Calculated properties

Crystal; Symmetry; Theory; Calculated direct gap Eg,dir [eV]
rhombohedral AgYPo2; R-3m; r2SCANh; 1.961
trigonal NaMgYI6; P312; HSE06; 3.966